First-principles data

| Crystal | Symmetry | Case | Method | Remark | Net moment [μB per atom] | expt. |
|---|---|---|---|---|---|---|
| Na2AuCoO4 | Pm | +2% biaxial strain in the (100) plane, other dimensions held | GGA-PBEsol | - | 0.0 | - |
| RbMnSb | P4/nmm, no. 129 | - | LDA | - | 0.0 | - |
| K2VCl3F | Immm, no. 71 | moments aligned ferromagnetically | GGA-PBEsol | - | 0.4 | - |
| CrCo | Pm-3m, no. 221 | - | r²SCAN | - | 0.7 | - |
| V2CrRh5 | Amm2, no. 38 | Amm2 site ordering, fraction of unlike pairs = 100% | r²SCAN | not the ground state | 0.3 | - |
| Fe2Co3Ga | C2/m, no. 12 | - | PBEsol+SOC | - | 1.6 | - |
| Mn3Pt | Pm-3n, no. 223 | - | LAK | - | 3.0 | - |
| C8H24N6NiO4 | P-1, no. 2 | - | HSE06+SOC | - | 0.0 | - |
| Ni3In2 | P-3m1, no. 164 | using the Ag3In2 cell parameters | GGA-PBEsol | - | 0.1 | - |
| Cs4IrS4 | C2/m | - | optB88-vdW | not the ground state | 0.3 | - |
| Mn3FeNi4 | P4/mmm, no. 123 | - | rVV10 | - | 2.0 | - |
| EuAg | Pnma, no. 62 | - | r²SCAN | - | 3.7 | - |
| Fe2Mg2OTe3 | P-4m2, no. 115 | two-up, two-down spin sequence | GGA-PBEsol | - | 0.0 | - |
| SmZn5 | P6/mmm | - | PBEsol+SOC | - | 1.0 | - |
| CdCoSe2 | P-4m2, no. 115 | - | LDA | not the ground state | 0.7 | - |
| CoCd | P6/mmm, no. 191 | collinear up-up-down state | GGA-PBEsol | doubtful | 0.1 | - |
| PuIr3B2 | P6/mmm | +2.4% biaxial strain in the (0001) plane, other dimensions held | MGGAC | - | 0.9 | - |
| Ni3Pt4Cu | P4/mmm | +3% uniaxial strain along [001] | HSE | - | 0.6 | - |
| RuFeZn4 | Pmmm, no. 47 | - | optB88-vdW | - | 0.3 | - |
| MnMoO4 | P4/nbm, no. 125 | using the CaMoO4 cell parameters | GGA-PBEsol | - | 0.8 | - |
| Cr2TaNbC4 | P2/m, no. 10 | - | HSE | - | 0.7 | - |
| hexagonal MnNiSi | - | at 6 GPa | HISS | - | 1.3 | MnNiSi (Pnma) at ambient pressure: saturation moment per atom = 0.773 μB (300 K, at 20 kOe) |
| WCrSi4C6 | P3m1, no. 156 | - | r²SCAN | - | 0.2 | - |
| MoRuIrO6 | P3m1, no. 156 | ε_biax = -3.6% in the (0001) plane, all other strains zero | GGA-PBEsol | - | 0.2 | - |